Computed values

SiO₂ (amorphous, 4.1 surface OH per nm²), C atom (in C4H12NSi; bonded to 3 H and Si; one of 2 alike) of the adsorbed product of the step O-H* + SiMe2(NMe2)2 → O-SiMe2(NMe2)* + HNMe2, surface concentration Γ = 0.69 nm⁻²; PBEsol ΔSCF on r2SCAN+rVV10 geometries (remark: not checked against measurements; one small patch, and a learned potential made the glass; the surface is metastable, as it has a lower form; the product may have lower forms); C 1s core-electron binding energy shift (ΔCEBE) from C with 3 H and one Si as bonded neighbors in an isolated Me2Si(NMe2)2 molecule 0.36 eV